Relaxed structures from a DFT study of these cases:
- Mo(CO)6 adsorbed on a full inhibitor layer of trimethoxy(phenyl)silane (bound by SiPh(OMe)3 → SiC8H11O2* + CH3O*; 1.1 per nm²) on bare TiN(100)
- the reaction Mo(CO)6 → Mo(CO)5* + CO* at a full inhibitor layer of trimethoxy(phenyl)silane (bound by SiPh(OMe)3 → SiC8H11O2* + CH3O*; 1.1 per nm²) on bare TiN(100)
- the reaction [CH3O]* + Mo(CO)6 → [CH3O]Mo(CO)5* + CO at a full inhibitor layer of trimethoxy(phenyl)silane (bound by SiPh(OMe)3 → SiC8H11O2* + CH3O*; 1.1 per nm²) on bare TiN(100)
- Mo(CO)6 adsorbed on a full inhibitor layer of trimethoxy(phenyl)silane (bound by SiPh(OMe)3 → SiC8H11O2* + CH3O*; 1.1 per nm²), less one molecule per cell, on bare TiN(100)
- the reaction Mo(CO)6 → Mo(CO)5* + CO* at a full inhibitor layer of trimethoxy(phenyl)silane (bound by SiPh(OMe)3 → SiC8H11O2* + CH3O*; 1.1 per nm²), less one molecule per cell, on bare TiN(100)

They can include metastable forms and reference structures, such as a clean host or a free molecule. Learned potentials proposed many of the starting structures, and made any amorphous part.

A slab (C24H28MoN80O12Si2Ti80), relaxed in r2SCAN+rVV10 with the first 80 atoms held:
227
Lattice="13.3585 0 0 0 13.3585 0 0 0 27.5" pbc="T T F"
N 0 0 6
N 6.679 0 6
Ti 4.676 0.668 6
Ti 11.355 0.668 6
N 2.672 1.336 6
N 9.351 1.336 6
Ti 0.668 2.004 6
Ti 7.347 2.004 6
N 5.343 2.672 6
N 12.023 2.672 6
Ti 3.34 3.34 6
Ti 10.019 3.34 6
N 1.336 4.008 6
N 8.015 4.008 6
Ti 6.011 4.676 6
Ti 12.691 4.676 6
N 4.008 5.343 6
N 10.687 5.343 6
Ti 2.004 6.011 6
Ti 8.683 6.011 6
N 0 6.679 6
N 6.679 6.679 6
Ti 4.676 7.347 6
Ti 11.355 7.347 6
N 2.672 8.015 6
N 9.351 8.015 6
Ti 0.668 8.683 6
Ti 7.347 8.683 6
N 5.343 9.351 6
N 12.023 9.351 6
Ti 3.34 10.019 6
Ti 10.019 10.019 6
N 1.336 10.687 6
N 8.015 10.687 6
Ti 6.011 11.355 6
Ti 12.691 11.355 6
N 4.008 12.023 6
N 10.687 12.023 6
Ti 2.004 12.691 6
Ti 8.683 12.691 6
Ti 0 0 8.112
Ti 6.679 0 8.112
N 4.676 0.668 8.112
N 11.355 0.668 8.112
Ti 2.672 1.336 8.112
Ti 9.351 1.336 8.112
N 0.668 2.004 8.112
N 7.347 2.004 8.112
Ti 5.343 2.672 8.112
Ti 12.023 2.672 8.112
N 3.34 3.34 8.112
N 10.019 3.34 8.112
Ti 1.336 4.008 8.112
Ti 8.015 4.008 8.112
N 6.011 4.676 8.112
N 12.691 4.676 8.112
Ti 4.008 5.343 8.112
Ti 10.687 5.343 8.112
N 2.004 6.011 8.112
N 8.683 6.011 8.112
Ti 0 6.679 8.112
Ti 6.679 6.679 8.112
N 4.676 7.347 8.112
N 11.355 7.347 8.112
Ti 2.672 8.015 8.112
Ti 9.351 8.015 8.112
N 0.668 8.683 8.112
N 7.347 8.683 8.112
Ti 5.343 9.351 8.112
Ti 12.023 9.351 8.112
N 3.34 10.019 8.112
N 10.019 10.019 8.112
Ti 1.336 10.687 8.112
Ti 8.015 10.687 8.112
N 6.011 11.355 8.112
N 12.691 11.355 8.112
Ti 4.008 12.023 8.112
Ti 10.687 12.023 8.112
N 2.004 12.691 8.112
N 8.683 12.691 8.112
N 0.008 0.001 10.24
N 6.675 0.005 10.224
Ti 4.652 0.625 10.231
Ti 11.342 0.667 10.218
N 2.675 1.336 10.241
N 9.347 1.335 10.248
Ti 0.672 1.992 10.21
Ti 7.356 2.014 10.229
N 5.34 2.661 10.243
N 12.013 2.666 10.234
Ti 3.346 3.349 10.225
Ti 9.989 3.331 10.223
N 1.334 4.009 10.229
Ti 6.026 4.684 10.226
Ti 12.685 4.665 10.218
N 4.015 5.339 10.236
N 10.685 5.343 10.231
Ti 2.016 6.021 10.223
Ti 8.673 5.985 10.212
N 0 6.684 10.235
N 6.676 6.68 10.232
Ti 4.665 7.339 10.24
Ti 11.352 7.352 10.203
N 2.678 8.024 10.243
N 9.358 8.013 10.232
Ti 0.698 8.701 10.231
Ti 7.352 8.672 10.211
N 5.344 9.347 10.241
N 12.034 9.353 10.233
Ti 10.032 10.038 10.227
Ti 3.344 10.052 10.245
N 1.336 10.691 10.242
N 8.008 10.69 10.233
Ti 5.969 11.37 10.215
Ti 12.703 11.369 10.234
N 10.693 12.027 10.236
Ti 2.045 12.669 10.238
Ti 8.689 12.703 10.227
N 8.009 4.004 10.264
N 4.008 12.02 10.256
Ti 5.378 2.667 12.223
Ti 12.071 2.773 12.219
Ti 1.325 4.014 12.215
Ti 10.662 5.357 12.22
Ti 13.338 6.648 12.221
Ti 6.794 6.657 12.227
Ti 9.369 8.052 12.224
Ti 12.053 9.336 12.221
Ti 5.405 9.446 12.225
Ti 8.039 10.669 12.21
Ti 0.083 13.345 12.219
Ti 6.649 13.311 12.233
N 4.659 0.666 12.347
Ti 2.681 1.386 12.274
Ti 9.22 1.386 12.294
N 0.65 2.017 12.329
N 10.03 3.343 12.336
N 6.008 4.679 12.347
Ti 3.957 5.216 12.27
N 8.703 6.027 12.344
Ti 2.545 8.046 12.28
N 3.388 9.979 12.327
Ti 1.378 10.718 12.345
N 5.995 11.342 12.325
Ti 10.639 11.894 12.274
N 8.674 12.676 12.342
N 7.317 1.994 12.37
N 3.34 3.328 12.384
N 12.685 4.687 12.396
N 1.992 6.01 12.367
N 11.357 7.345 12.382
N 0.648 8.675 12.38
N 7.354 8.682 12.354
N 10.024 9.996 12.403
N 12.691 11.364 12.351
N 1.996 12.758 12.359
Ti 8.006 4.01 12.521
N 11.397 0.686 12.644
N 4.691 7.348 12.565
Ti 3.927 11.994 12.859
Si 4.448 7.186 14.241
H 6.893 12.235 14.225
Si 11.112 0.479 14.307
C 2.532 11.256 14.279
H 6.3 0.582 14.429
O 8.088 4.084 14.41
O 9.641 1.234 14.486
O 4.134 5.58 14.503
O 3.012 7.984 14.503
O 1.481 10.733 14.529
O 10.793 12.216 14.535
H 12.006 3.185 14.593
O 2.3 1.597 14.654
H 9.712 5.316 14.78
O 4.899 12.427 14.778
C 6.212 12.893 14.791
H 7.083 6.073 15.038
H 11.046 10.248 14.994
H 5.641 4.255 15.052
C 9.176 4.436 15.195
C 5.861 7.867 15.204
H 12.515 11.233 15.197
H 9.908 3.623 15.266
C 7.056 7.132 15.295
C 11.432 11.212 15.33
C 12.484 2.618 15.395
C 4.692 4.639 15.434
H 1.713 6.66 15.431
C 2.828 0.959 15.467
C 12.265 1.237 15.533
H 3.973 3.827 15.543
H 1.276 8.397 15.494
C 5.876 9.229 15.544
H 4.972 9.832 15.471
H 8.023 1.866 15.562
C 2.09 7.678 15.556
C 8.899 1.238 15.709
C 8.232 7.747 15.714
H 9.146 7.171 15.791
H 6.628 12.924 15.801
H 8.608 0.218 15.968
C 8.231 9.096 16.048
C 7.055 9.832 15.969
H 0.047 4.393 16.164
H 8.858 4.701 16.213
H 7.054 10.876 16.249
C 13.252 3.328 16.304
H 4.855 5.116 16.401
H 9.143 9.572 16.387
H 11.173 11.354 16.381
H 9.513 1.655 16.512
H 2.585 7.775 16.525
C 12.831 0.599 16.643
Mo 3.951 13.234 16.728
H 12.697 12.896 16.799
C 5.238 1.445 16.855
C 2.485 11.836 17.044
O 5.878 2.372 17.101
C 0.437 2.673 17.405
O 1.614 11.165 17.378
C 0.213 1.312 17.576
C 5.24 12.136 17.902
H 1.03 3.216 18.132
C 3.27 0.709 18.359
H 0.618 0.804 18.44
O 5.938 11.585 18.626
O 2.917 1.232 19.33

A slab (C15H14MoN80O9SiTi80), relaxed in r2SCAN+rVV10 with the first 80 atoms held:
200
Lattice="13.3585 0 0 0 13.3585 0 0 0 25" pbc="T T F"
N 0 0 6
N 6.679 0 6
Ti 4.676 0.668 6
Ti 11.355 0.668 6
N 2.672 1.336 6
N 9.351 1.336 6
Ti 0.668 2.004 6
Ti 7.347 2.004 6
N 5.343 2.672 6
N 12.023 2.672 6
Ti 3.34 3.34 6
Ti 10.019 3.34 6
N 1.336 4.008 6
N 8.015 4.008 6
Ti 6.011 4.676 6
Ti 12.691 4.676 6
N 4.008 5.343 6
N 10.687 5.343 6
Ti 2.004 6.011 6
Ti 8.683 6.011 6
N 0 6.679 6
N 6.679 6.679 6
Ti 4.676 7.347 6
Ti 11.355 7.347 6
N 2.672 8.015 6
N 9.351 8.015 6
Ti 0.668 8.683 6
Ti 7.347 8.683 6
N 5.343 9.351 6
N 12.023 9.351 6
Ti 3.34 10.019 6
Ti 10.019 10.019 6
N 1.336 10.687 6
N 8.015 10.687 6
Ti 6.011 11.355 6
Ti 12.691 11.355 6
N 4.008 12.023 6
N 10.687 12.023 6
Ti 2.004 12.691 6
Ti 8.683 12.691 6
Ti 0 0 8.112
Ti 6.679 0 8.112
N 4.676 0.668 8.112
N 11.355 0.668 8.112
Ti 2.672 1.336 8.112
Ti 9.351 1.336 8.112
N 0.668 2.004 8.112
N 7.347 2.004 8.112
Ti 5.343 2.672 8.112
Ti 12.023 2.672 8.112
N 3.34 3.34 8.112
N 10.019 3.34 8.112
Ti 1.336 4.008 8.112
Ti 8.015 4.008 8.112
N 6.011 4.676 8.112
N 12.691 4.676 8.112
Ti 4.008 5.343 8.112
Ti 10.687 5.343 8.112
N 2.004 6.011 8.112
N 8.683 6.011 8.112
Ti 0 6.679 8.112
Ti 6.679 6.679 8.112
N 4.676 7.347 8.112
N 11.355 7.347 8.112
Ti 2.672 8.015 8.112
Ti 9.351 8.015 8.112
N 0.668 8.683 8.112
N 7.347 8.683 8.112
Ti 5.343 9.351 8.112
Ti 12.023 9.351 8.112
N 3.34 10.019 8.112
N 10.019 10.019 8.112
Ti 1.336 10.687 8.112
Ti 8.015 10.687 8.112
N 6.011 11.355 8.112
N 12.691 11.355 8.112
Ti 4.008 12.023 8.112
Ti 10.687 12.023 8.112
N 2.004 12.691 8.112
N 8.683 12.691 8.112
N 6.68 0.005 10.24
Ti 4.679 0.678 10.207
N 2.681 1.337 10.233
N 9.353 1.336 10.245
Ti 0.671 1.994 10.209
Ti 7.366 2.03 10.224
N 5.344 2.677 10.235
N 12.017 2.668 10.241
Ti 9.993 3.331 10.224
Ti 3.342 3.361 10.22
N 1.34 4.016 10.238
Ti 6.028 4.674 10.223
Ti 12.694 4.671 10.236
N 4.012 5.347 10.243
N 10.686 5.34 10.236
Ti 2.008 6.038 10.239
Ti 8.674 5.979 10.209
N 0 6.677 10.249
N 6.671 6.681 10.242
Ti 11.359 7.344 10.21
Ti 4.646 7.354 10.247
N 9.348 8.005 10.235
Ti 0.699 8.666 10.228
Ti 7.339 8.679 10.219
N 12.027 9.346 10.232
Ti 3.342 9.986 10.231
Ti 10.013 10.033 10.224
N 1.339 10.679 10.244
N 8.012 10.687 10.235
Ti 6.012 11.343 10.217
Ti 12.692 11.359 10.237
N 4.011 12.02 10.234
N 10.689 12.021 10.236
Ti 1.996 12.674 10.228
Ti 8.697 12.701 10.237
N 13.356 13.356 10.235
Ti 11.354 0.663 10.256
N 8.012 4.01 10.264
N 2.671 8.017 10.277
N 5.344 9.345 10.251
Ti 2.688 1.352 12.227
Ti 5.36 2.672 12.226
Ti 12.082 2.767 12.235
Ti 1.352 3.995 12.231
Ti 10.665 5.35 12.223
Ti 6.684 6.678 12.227
Ti 9.351 8.032 12.22
Ti 12.037 9.322 12.214
Ti 7.998 10.684 12.226
Ti 3.999 12.029 12.221
Ti 0.115 13.346 12.238
Ti 6.658 13.332 12.223
Ti 9.231 1.399 12.285
N 0.68 2.008 12.335
N 10.029 3.35 12.334
N 6.007 4.685 12.333
Ti 3.993 5.335 12.284
N 8.684 6.025 12.347
Ti 13.336 6.64 12.288
N 0.6 8.662 12.284
Ti 5.377 9.357 12.287
N 3.396 10.061 12.285
Ti 1.318 10.708 12.325
Ti 10.651 11.879 12.275
N 4.683 0.672 12.38
N 7.326 2.003 12.378
N 3.344 3.331 12.359
N 12.689 4.677 12.391
N 1.999 5.997 12.36
N 4.695 7.348 12.361
N 11.34 7.341 12.369
N 7.352 8.675 12.378
N 10.008 9.989 12.4
N 12.693 11.347 12.374
N 6.016 11.363 12.379
N 2.028 12.695 12.383
N 8.67 12.686 12.369
Ti 2.643 8.07 12.499
N 11.366 0.666 12.557
Ti 8.009 4.042 12.565
Si 11.144 0.501 14.237
C 2.107 9.134 14.237
O 7.981 4.123 14.418
O 1.547 10.235 14.374
O 9.731 1.322 14.499
O 10.831 12.258 14.529
O 4.003 5.234 14.56
O 0.052 6.696 14.756
O 5.312 9.263 14.781
C 3.535 6.211 15.018
H 12.344 10.922 15.016
C 12.605 1.194 15.126
H 6.596 5.498 15.099
H 8.299 6.034 15.135
H 0.442 12.736 15.123
C 0.439 0.459 15.24
H 11.748 3.179 15.229
C 12.661 2.589 15.3
C 7.633 5.166 15.275
C 0.983 7.061 15.366
C 4.454 8.75 15.382
H 8.315 0.156 15.466
C 1.649 1.102 15.5
H 8.069 1.936 15.498
C 11.435 11.344 15.454
H 2.556 0.515 15.591
C 8.798 1.131 15.57
C 1.688 2.486 15.647
C 0.513 3.228 15.56
H 10.715 10.551 15.649
H 0.536 4.303 15.696
H 2.63 2.987 15.836
Mo 2.769 7.783 15.934
H 7.709 4.846 16.322
H 11.681 11.855 16.386
H 9.316 1.185 16.53
C 1.963 9.366 17.021
O 1.492 10.246 17.576
C 3.215 6.872 17.689
O 3.457 6.365 18.69

A slab (C15H14MoN80O9SiTi80), relaxed in r2SCAN+rVV10 with the first 80 atoms held:
200
Lattice="13.3585 0 0 0 13.3585 0 0 0 25" pbc="T T F"
N 0 0 6
N 6.679 0 6
Ti 4.676 0.668 6
Ti 11.355 0.668 6
N 2.672 1.336 6
N 9.351 1.336 6
Ti 0.668 2.004 6
Ti 7.347 2.004 6
N 5.343 2.672 6
N 12.023 2.672 6
Ti 3.34 3.34 6
Ti 10.019 3.34 6
N 1.336 4.008 6
N 8.015 4.008 6
Ti 6.011 4.676 6
Ti 12.691 4.676 6
N 4.008 5.343 6
N 10.687 5.343 6
Ti 2.004 6.011 6
Ti 8.683 6.011 6
N 0 6.679 6
N 6.679 6.679 6
Ti 4.676 7.347 6
Ti 11.355 7.347 6
N 2.672 8.015 6
N 9.351 8.015 6
Ti 0.668 8.683 6
Ti 7.347 8.683 6
N 5.343 9.351 6
N 12.023 9.351 6
Ti 3.34 10.019 6
Ti 10.019 10.019 6
N 1.336 10.687 6
N 8.015 10.687 6
Ti 6.011 11.355 6
Ti 12.691 11.355 6
N 4.008 12.023 6
N 10.687 12.023 6
Ti 2.004 12.691 6
Ti 8.683 12.691 6
Ti 0 0 8.112
Ti 6.679 0 8.112
N 4.676 0.668 8.112
N 11.355 0.668 8.112
Ti 2.672 1.336 8.112
Ti 9.351 1.336 8.112
N 0.668 2.004 8.112
N 7.347 2.004 8.112
Ti 5.343 2.672 8.112
Ti 12.023 2.672 8.112
N 3.34 3.34 8.112
N 10.019 3.34 8.112
Ti 1.336 4.008 8.112
Ti 8.015 4.008 8.112
N 6.011 4.676 8.112
N 12.691 4.676 8.112
Ti 4.008 5.343 8.112
Ti 10.687 5.343 8.112
N 2.004 6.011 8.112
N 8.683 6.011 8.112
Ti 0 6.679 8.112
Ti 6.679 6.679 8.112
N 4.676 7.347 8.112
N 11.355 7.347 8.112
Ti 2.672 8.015 8.112
Ti 9.351 8.015 8.112
N 0.668 8.683 8.112
N 7.347 8.683 8.112
Ti 5.343 9.351 8.112
Ti 12.023 9.351 8.112
N 3.34 10.019 8.112
N 10.019 10.019 8.112
Ti 1.336 10.687 8.112
Ti 8.015 10.687 8.112
N 6.011 11.355 8.112
N 12.691 11.355 8.112
Ti 4.008 12.023 8.112
Ti 10.687 12.023 8.112
N 2.004 12.691 8.112
N 8.683 12.691 8.112
N 6.68 0.005 10.24
Ti 4.679 0.678 10.207
N 2.681 1.337 10.233
N 9.353 1.336 10.245
Ti 0.671 1.993 10.208
Ti 7.367 2.029 10.224
N 5.344 2.676 10.235
N 12.018 2.668 10.24
Ti 9.993 3.331 10.224
Ti 3.342 3.362 10.221
N 1.34 4.016 10.238
Ti 6.027 4.675 10.221
Ti 12.695 4.671 10.235
N 4.012 5.347 10.243
N 10.686 5.34 10.236
Ti 2.008 6.038 10.239
Ti 8.674 5.979 10.21
N 0 6.677 10.248
N 6.672 6.681 10.242
Ti 11.359 7.344 10.21
Ti 4.647 7.352 10.246
N 9.348 8.006 10.236
Ti 0.699 8.667 10.228
Ti 7.34 8.679 10.218
N 12.027 9.346 10.232
Ti 3.341 9.987 10.228
Ti 10.013 10.033 10.224
N 1.338 10.679 10.243
N 8.012 10.688 10.235
Ti 6.012 11.344 10.217
Ti 12.693 11.359 10.238
N 4.011 12.02 10.234
N 10.69 12.021 10.237
Ti 1.995 12.674 10.23
Ti 8.697 12.702 10.237
N 13.356 13.356 10.235
Ti 11.354 0.663 10.256
N 8.012 4.009 10.264
N 2.671 8.017 10.276
N 5.344 9.345 10.252
Ti 2.688 1.352 12.227
Ti 5.36 2.672 12.226
Ti 12.082 2.767 12.233
Ti 1.352 3.993 12.23
Ti 10.665 5.35 12.223
Ti 6.686 6.677 12.228
Ti 9.352 8.032 12.22
Ti 12.039 9.322 12.215
Ti 7.996 10.684 12.226
Ti 4 12.028 12.221
Ti 0.116 13.346 12.24
Ti 6.659 13.333 12.223
Ti 9.232 1.4 12.285
N 0.679 2.008 12.333
N 10.028 3.35 12.337
N 6.007 4.686 12.327
Ti 3.993 5.336 12.284
N 8.685 6.026 12.345
Ti 13.337 6.639 12.288
N 0.603 8.662 12.285
Ti 5.375 9.355 12.286
N 3.395 10.06 12.284
Ti 1.321 10.706 12.325
Ti 10.651 11.88 12.276
N 4.683 0.672 12.38
N 7.326 2.003 12.379
N 3.344 3.331 12.359
N 12.69 4.676 12.391
N 1.999 5.998 12.36
N 4.695 7.347 12.363
N 11.341 7.341 12.369
N 7.352 8.675 12.378
N 10.008 9.99 12.4
N 12.693 11.347 12.375
N 6.015 11.362 12.38
N 2.029 12.694 12.383
N 8.67 12.686 12.37
Ti 2.644 8.069 12.496
N 11.366 0.667 12.557
Ti 8.01 4.04 12.559
Si 11.145 0.504 14.238
C 2.105 9.13 14.238
O 7.961 4.143 14.415
O 1.552 10.233 14.376
O 9.735 1.328 14.501
O 10.829 12.261 14.529
O 4.009 5.236 14.561
O 0.043 6.684 14.754
O 5.296 9.259 14.785
H 6.646 5.665 14.906
C 3.531 6.208 15.019
H 12.329 10.912 15.023
C 12.615 1.184 15.123
H 0.434 12.714 15.084
C 0.444 0.436 15.211
C 7.602 5.214 15.229
H 8.37 6.001 15.216
C 12.687 2.576 15.312
H 11.781 3.176 15.261
C 0.971 7.048 15.366
C 4.437 8.744 15.384
H 8.309 0.174 15.468
H 2.568 0.467 15.525
C 1.664 1.064 15.456
H 8.078 1.956 15.5
C 11.425 11.346 15.459
C 8.8 1.145 15.572
C 1.72 2.446 15.616
C 0.55 3.2 15.56
H 0.587 4.273 15.709
H 10.696 10.561 15.659
H 2.67 2.937 15.794
Mo 2.754 7.773 15.935
H 7.467 4.884 16.266
H 11.676 11.859 16.389
H 9.319 1.193 16.532
C 1.948 9.354 17.026
O 1.483 10.236 17.581
C 3.194 6.854 17.687
O 3.434 6.336 18.684

A slab (C9H14N80O3SiTi80), relaxed in r2SCAN+rVV10 with the first 80 atoms held:
187
Lattice="13.3585 0 0 0 13.3585 0 0 0 25" pbc="T T F"
N 0 0 6
N 6.679 0 6
Ti 4.676 0.668 6
Ti 11.355 0.668 6
N 2.672 1.336 6
N 9.351 1.336 6
Ti 0.668 2.004 6
Ti 7.347 2.004 6
N 5.343 2.672 6
N 12.023 2.672 6
Ti 3.34 3.34 6
Ti 10.019 3.34 6
N 1.336 4.008 6
N 8.015 4.008 6
Ti 6.011 4.676 6
Ti 12.691 4.676 6
N 4.008 5.343 6
N 10.687 5.343 6
Ti 2.004 6.011 6
Ti 8.683 6.011 6
N 0 6.679 6
N 6.679 6.679 6
Ti 4.676 7.347 6
Ti 11.355 7.347 6
N 2.672 8.015 6
N 9.351 8.015 6
Ti 0.668 8.683 6
Ti 7.347 8.683 6
N 5.343 9.351 6
N 12.023 9.351 6
Ti 3.34 10.019 6
Ti 10.019 10.019 6
N 1.336 10.687 6
N 8.015 10.687 6
Ti 6.011 11.355 6
Ti 12.691 11.355 6
N 4.008 12.023 6
N 10.687 12.023 6
Ti 2.004 12.691 6
Ti 8.683 12.691 6
Ti 0 0 8.112
Ti 6.679 0 8.112
N 4.676 0.668 8.112
N 11.355 0.668 8.112
Ti 2.672 1.336 8.112
Ti 9.351 1.336 8.112
N 0.668 2.004 8.112
N 7.347 2.004 8.112
Ti 5.343 2.672 8.112
Ti 12.023 2.672 8.112
N 3.34 3.34 8.112
N 10.019 3.34 8.112
Ti 1.336 4.008 8.112
Ti 8.015 4.008 8.112
N 6.011 4.676 8.112
N 12.691 4.676 8.112
Ti 4.008 5.343 8.112
Ti 10.687 5.343 8.112
N 2.004 6.011 8.112
N 8.683 6.011 8.112
Ti 0 6.679 8.112
Ti 6.679 6.679 8.112
N 4.676 7.347 8.112
N 11.355 7.347 8.112
Ti 2.672 8.015 8.112
Ti 9.351 8.015 8.112
N 0.668 8.683 8.112
N 7.347 8.683 8.112
Ti 5.343 9.351 8.112
Ti 12.023 9.351 8.112
N 3.34 10.019 8.112
N 10.019 10.019 8.112
Ti 1.336 10.687 8.112
Ti 8.015 10.687 8.112
N 6.011 11.355 8.112
N 12.691 11.355 8.112
Ti 4.008 12.023 8.112
Ti 10.687 12.023 8.112
N 2.004 12.691 8.112
N 8.683 12.691 8.112
N 6.679 0.004 10.241
N 13.355 0 10.238
Ti 4.674 0.668 10.214
N 2.68 1.338 10.235
N 9.351 1.338 10.244
Ti 0.671 1.999 10.214
Ti 7.361 2.026 10.225
N 5.342 2.672 10.24
N 12.016 2.671 10.242
Ti 3.339 3.345 10.22
Ti 9.993 3.337 10.228
N 1.339 4.012 10.235
Ti 6.033 4.669 10.214
Ti 12.692 4.668 10.231
N 4.014 5.342 10.241
N 10.685 5.344 10.237
Ti 2.003 6.015 10.218
Ti 8.672 5.982 10.213
N 6.678 6.678 10.237
N 13.356 6.679 10.238
Ti 4.672 7.344 10.221
Ti 11.351 7.349 10.209
N 2.672 8.014 10.236
N 9.347 8.008 10.239
Ti 0.672 8.681 10.211
Ti 7.348 8.678 10.217
N 5.345 9.348 10.239
N 12.025 9.348 10.235
Ti 3.344 10.016 10.214
Ti 10.022 10.031 10.232
N 1.337 10.686 10.239
N 8.014 10.687 10.236
Ti 6.012 11.351 10.211
Ti 12.679 11.364 10.235
N 4.009 12.022 10.236
N 10.688 12.025 10.239
Ti 1.999 12.695 10.231
Ti 8.699 12.7 10.24
Ti 11.355 0.668 10.266
N 8.012 4.009 10.269
Ti 2.687 1.358 12.235
Ti 5.354 2.67 12.231
Ti 12.087 2.775 12.236
Ti 1.356 4.008 12.232
Ti 3.999 5.345 12.228
Ti 10.672 5.358 12.226
Ti 0.001 6.669 12.231
Ti 6.678 6.683 12.226
Ti 2.671 8.016 12.229
Ti 9.354 8.031 12.226
Ti 12.044 9.324 12.224
Ti 5.341 9.353 12.23
Ti 1.342 10.666 12.226
Ti 7.99 10.678 12.225
Ti 3.998 12.023 12.228
Ti 0.121 13.34 12.241
Ti 6.656 13.329 12.226
Ti 9.226 1.404 12.279
N 0.679 2.01 12.344
N 10.031 3.357 12.334
N 8.682 6.031 12.349
Ti 10.647 11.88 12.277
N 4.678 0.666 12.39
N 7.319 2.004 12.38
N 3.347 3.346 12.39
N 5.993 4.689 12.352
N 12.697 4.691 12.398
N 2.012 6.016 12.391
N 4.673 7.347 12.386
N 11.355 7.344 12.386
N 0.672 8.676 12.39
N 7.338 8.678 12.386
N 3.341 10.011 12.388
N 10.011 9.99 12.41
N 12.703 11.343 12.388
N 6.006 11.351 12.39
N 2.024 12.683 12.396
N 8.668 12.687 12.374
Ti 8 4.046 12.539
N 11.365 0.67 12.56
Si 11.132 0.523 14.234
O 8.1 4.079 14.414
O 9.723 1.349 14.509
O 10.805 12.283 14.541
H 10.064 4.611 14.794
C 12.591 1.201 15.14
H 12.216 10.871 15.07
H 0.407 12.74 15.083
C 0.422 0.459 15.228
C 9.041 4.701 15.214
C 12.658 2.591 15.338
H 11.75 3.187 15.282
H 8.834 5.776 15.332
H 8.315 0.12 15.408
H 2.552 0.498 15.531
C 1.643 1.088 15.476
C 8.764 1.108 15.544
H 8.01 1.889 15.459
C 11.349 11.381 15.501
C 1.692 2.47 15.637
C 0.52 3.22 15.58
H 0.555 4.295 15.719
H 10.582 10.647 15.745
H 2.644 2.962 15.803
H 9.069 4.248 16.216
H 11.649 11.916 16.404
H 9.249 1.16 16.522
